Computed values

formula, symmetry, theory, net spin moment [μB/atom]
CoCu2Al, R3m, DFT (LDA), 0.23